First-principles data

compound  symmetry  case  theory  remark  specific surface energy [J/m²]
hexagonal InTi₂N  P6₃/mmc  (101̄0) face, film thickness 13.2 Å  LDA  doubtful: it includes the strain energy of another functional's geometry  2.55
tetragonal Al₃Ru  P4₂/mnm  (001) face, film thickness 9.8 Å  TM  -  2.32
tetragonal CrK₂FrO₄  I4̄2m  (100) face, film thickness 12.7 Å  r²SCAN  -  0.36
rhombohedral ZnNi₂Co  R3̄m  (112̄0) face, film thickness 7.5 Å  HSE06  doubtful: it includes the strain energy of another functional's geometry  1.17
hexagonal InCuY  P6̄2m  (101̄0) face, film thickness 19.3 Å  LDA  doubtful: it includes the strain energy of another functional's geometry  1.59
Cd4AsSe2I  I-42m  (100) surface, 15.6 Å film  optPBE-vdW  doubtful: it includes the strain energy of another functional's geometry  0.42
tetragonal Ga₂ZnMgBa  I4̄m2  (100) face, film thickness 4.5 Å  GGA-PBEsol  -  0.78
tetragonal Ag₂ZrHf  P4mm  (110) face, film thickness 7.3 Å  WC  doubtful: it includes the strain energy of another functional's geometry  1.88
trigonal Rh₃Mn₂Ge  P3̄m1  (112̄0) face, film thickness 8.5 Å  GGA-PBEsol  -  2.03
trigonal PdRh₂  P3̄m1  (0001) face, film thickness 6.6 Å  r²SCAN  -  2.48
half-Heusler NiZrGe  F4̄3m  (110) face, film thickness 4.1 Å  rVV10  doubtful: it includes the strain energy of another functional's geometry  2.00
monoclinic ZnBeTe₂  Cm  (010) face, film thickness 6.2 Å  MACE-MPA-0 (machine-learned potential)  -  0.27